DFT results

Q: What does optB88-vdW//r²SCAN+rVV10 give for the reaction [CH3O3S]* + MoO2Cl2 → Cl* + [CH3O3S]MoO2Cl at a full inhibitor layer of methanesulfonic acid (bound by MeSO3H + OH* → CH3SO3* + H2O; 3.4 per nm²), less one molecule per cell, on amorphous SiO2 with 4.1 OH per nm² (1.45 nm² cell) (remark: not checked against measurements; one patch of a glass that a learned potential made; the slab has a lower form)?
A: The E_TS − E(separated reactants) is 0.71 eV, the activation energy E_a referenced to the adsorbed state is 1.54 eV, the reaction energy before product desorption, relative to the separated reactants is -0.53 eV and the E(separated products) − E(separated reactants) is 0.55 eV.

Task: estimate the optB88-vdW//r²SCAN+rVV10 result for the reaction HfCp(NMe2)3 → Hf(C5H5)(NMe2)2* + NMe2* (HfCp(NMe2)3 = (cyclopentadienyl)tris(dimethylamido)hafnium) at a full inhibitor layer of methanethiol (bound by MeSH → CH3S* + ½ H2; 6.3 per nm²), less one molecule per cell, on clean Ru(0001) surface (A = 1.57 nm² per cell) (remark: not checked against measurements; the inhibitors move aside, over an unknown barrier).
Answer: E_TS − E(separated reactants) 1.56 eV, activation energy E_a referenced to the adsorbed state 2.44 eV, transition-state energy difference between the inhibited and uninhibited surfaces (inhibited − uninhibited, each at its best site) 3.27 eV and reaction energy before product desorption, relative to the separated reactants 1.47 eV

Task: estimate the optB88-vdW//r²SCAN+rVV10 result for the reaction N-H* + WF6 → N-WF5* + HF at a full inhibitor layer of acetylacetone (enol) (bound by Hacac + NH2* → C5H7O2* + NH3; 3.4 per nm²) on amorphous Si3N4 with 4.3 NH2 and 4.3 NH per nm² (1.16 nm² cell) (remark: not checked against measurements; a structure isn't fully relaxed; from a constrained structure, not a true saddle; its edge-sharing tetrahedra may be unusually reactive; one patch of a glass that a learned potential made; the slab has a lower form).
Answer: E_TS − E(separated reactants) 3.31 eV, activation energy E_a referenced to the adsorbed state 3.76 eV and transition-state energy difference between the inhibited and uninhibited surfaces (inhibited − uninhibited, each at its best site) 3.80 eV

Q: What does r²SCAN+rVV10 give for the reaction HfCp2Me2 → Hf(C5H5)Me2* + C5H5* (HfCp2Me2 = bis(cyclopentadienyl)dimethylhafnium) on bare C54-TiSi2(001) (1.57 nm² cell) (remark: this method missed its lab check on barriers; other bonds change too; the saddle may be that of another motion; the slab has a lower form)?
A: The E_TS − E(separated reactants) is -1.11 eV.

Q: What does PBE0-D3(BJ) on r²SCAN+rVV10 geometries give for the reaction Hf-O + NH3 → Hf-NH2 + H-O of one molecule with one Hf-O bond in glassy HfSiO4 (on average for 3 bonds taken as representative) (remark: barely checked against measurements; a learned potential made the glass; probably about 0.2 eV too low, to judge by coupled cluster on molecules; the search is unsure in glasses with a metal; at some sites the attacked bond doesn't fully break)?
A: The energy of the transition state with respect to the separated reactants (free molecule and glass) is 1.38 eV.

Q: What does PBE0-D3(BJ) on r²SCAN+rVV10 geometries give for the reaction Si-N + HCl → Si-Cl + H-N of one molecule with one Si-N bond in SiOCN (amorphous, 11 at% H, model formula Si40O40N18C10H14) (one representative 1.81 Å bond, attacked Si coordinated by 2 O and 2 N, leaving N by 3 Si at 106° and 127° to that bond) (remark: barely checked against measurements; the glass is a bond-switching model; probably about 0.2 eV too low, to judge by coupled cluster on molecules)?
A: The energy of the transition state with respect to the separated reactants (free molecule and glass) is 1.41 eV and the barrier height from the molecule's lowest-energy configuration adjacent to the bond is 1.48 eV.

Task: estimate the r²SCAN on r²SCAN+rVV10 geometries result for the reaction Si-O + H2 → Si-H + H-O of one molecule with one Si-O bond in glassy Si2N2O (one bond chosen for a low TS, 1.63 Å long, coordination 3 O + 1 N at the attacked Si and 2 Si at the leaving O, angle at that O 120°) (remark: barely checked against measurements; a learned potential made the glass; probably about 0.2 eV too low, to judge by coupled cluster on molecules; the attacked bond doesn't fully break).
Answer: energy of the transition state with respect to the separated reactants (free molecule and glass) 1.70 eV and barrier height from the molecule's lowest-energy configuration adjacent to the bond 1.69 eV

Task: estimate the r²SCAN+rVV10 result for the reaction [CH3S]* + HfCl4 → Cl* + [CH3S]HfCl3 at a full inhibitor layer of methanethiol (bound by MeSH → CH3S* + ½ H2; 6.1 per nm²) on clean Cu(111) surface (A = 1.48 nm² per cell) (remark: not checked against measurements; from a constrained structure, not a true saddle).
Answer: E_TS − E(separated reactants) -0.46 eV and activation energy E_a referenced to the adsorbed state 0.57 eV

Task: estimate the rev-vdW-DF2//r²SCAN+rVV10 result for the reaction [C5H7O2]* + Ru(tmm)(CO)3 → [C5H7O2]Ru(tmm)(CO)2* + CO (Ru(tmm)(CO)3 = tricarbonyl(trimethylenemethane)ruthenium) at a full inhibitor layer of acetylacetone (enol) (bound by Hacac + OH* → C5H7O2* + H2O; 3.0 per nm²) on hydroxylated monoclinic ZrO2(-111), with 4.5 bridging OH per nm² (1.33 nm² cell) (remark: not checked against measurements; from a constrained structure, not a true saddle).
Answer: E_TS − E(separated reactants) 4.74 eV and activation energy E_a referenced to the adsorbed state 5.16 eV

Q: What does r²SCAN on r²SCAN+rVV10 geometries give for the reaction Si-O + HF → Si-F + H-O of one molecule with one Si-O bond in glassy Si4O5N2 (on average for 3 bonds taken as representative) (remark: barely checked against measurements; a learned potential made the glass; probably about 0.2 eV too low, to judge by coupled cluster on molecules; at some sites the attacked bond doesn't fully break; at some sites a higher saddle may lie on the way)?
A: The energy of the transition state with respect to the separated reactants (free molecule and glass) is 1.21 eV and the barrier height from the molecule's lowest-energy configuration adjacent to the bond is 1.51 eV.

Q: What does RPBE//r²SCAN+rVV10 give for the reaction Mo(C6H6)2 → Mo(C6H6)* + C6H6* on clean W(110) surface (A = 1.13 nm² per cell) (remark: r2SCAN+rVV10 missed its lab check on barriers; a higher saddle may lie on the way; a structure isn't fully relaxed; crowded by its periodic images)?
A: The E_TS − E(separated reactants) is -0.50 eV.

Task: estimate the rev-vdW-DF2//r²SCAN+rVV10 result for the reaction O-H* + Ru(tmm)(CO)3 → O-Ru(CO)3(tmm·H)* (Ru(tmm)(CO)3 = tricarbonyl(trimethylenemethane)ruthenium) at a full inhibitor layer of (dimethylamino)trimethylsilane (bound by SiMe3(NMe2) + H* → SiC3H9* + C2H7N; 2.8 per nm²), less one molecule per cell, on Cu2O(100) surface bearing 5.6 bridging OH groups per nm², representing the native oxide of copper (A = 1.43 nm² per cell) (remark: not checked against measurements).
Answer: E_TS − E(separated reactants) 0.79 eV, activation energy E_a referenced to the adsorbed state 1.37 eV, transition-state energy difference between the inhibited and uninhibited surfaces (inhibited − uninhibited, each at its best site) 0.39 eV and reaction energy before product desorption, relative to the separated reactants 0.35 eV

Q: What does RPBE//r²SCAN+rVV10 give for the reaction RuCp2 → Ru(C5H5)* + C5H5* (RuCp2 = bis(cyclopentadienyl)ruthenium) on clean Mo(110) surface (A = 1.12 nm² per cell) (remark: r2SCAN+rVV10 missed its lab check on barriers; a higher saddle may lie on the way; crowded by its periodic images)?
A: The E_TS − E(separated reactants) is -0.39 eV.

Task: estimate the optB88-vdW//r²SCAN+rVV10 result for the reaction O-[C3H9Si]* + HfCp(NMe2)3 → O-Hf(C5H5)(NMe2)2* + [C3H9Si]NMe2 (HfCp(NMe2)3 = (cyclopentadienyl)tris(dimethylamido)hafnium) at a full inhibitor layer of (dimethylamino)trimethylsilane (bound by SiMe3(NMe2) + H* → SiC3H9* + C2H7N; 2.5 per nm²), less one molecule per cell, on a-HfO2 with an OH site density of 6.7 sites/nm² (A = 1.19 nm² per cell) (remark: not checked against measurements; from a constrained structure, not a true saddle; one patch of a glass that a learned potential made; the true top may be higher).
Answer: E_TS − E(separated reactants) 0.73 eV and activation energy E_a referenced to the adsorbed state 2.14 eV

Task: estimate the optB88-vdW//r²SCAN+rVV10 result for the reaction O-H* + MoO2Cl2 → O-MoO2Cl* + HCl at a full inhibitor layer of (dimethylamino)trimethylsilane (bound by SiMe3(NMe2) + H* → SiC3H9* + C2H7N; 3.9 per nm²) on a-Ta2O5 with an OH site density of 4.7 sites/nm² (A = 1.27 nm² per cell) (remark: not checked against measurements; from a constrained structure, not a true saddle; one patch of a glass that a learned potential made; the constraint may raise the top; the slab has a lower form; the true top may be higher).
Answer: E_TS − E(separated reactants) 2.17 eV, activation energy E_a referenced to the adsorbed state 2.70 eV and transition-state energy difference between the inhibited and uninhibited surfaces (inhibited − uninhibited, each at its best site) 3.43 eV

Q: What does rev-vdW-DF2//r²SCAN+rVV10 give for the reaction [C4H4N]* + MoO2Cl2 → Cl* + [C4H4N]MoO2Cl at a full inhibitor layer of pyrrole (bound by pyrrole + OH* → C4H4N* + H2O; 2.7 per nm²), less one molecule per cell, on amorphous Al2O3 with 7.2 OH per nm² (1.11 nm² cell) (remark: not checked against measurements; from a constrained structure, not a true saddle; one patch of a glass that a learned potential made; the slab has a lower form)?
A: The E_TS − E(separated reactants) is 0.11 eV and the activation energy E_a referenced to the adsorbed state is 1.20 eV.